compound & case & method & remark & In 3d core-level shift (CLS) from the mean In binding energy in the pristine film [eV] \\
\hline
a-InGaZnO₄ & In atom (neighbours O at 2.05, 2.08, 2.14, 2.14 and 2.21 Å; nearest metal Ga at 2.93 Å), defect-free, quenched sample 4 & LAK ΔSCF on r2SCAN geometries & not checked against measurements; a learned potential made the glass & -0.39 \\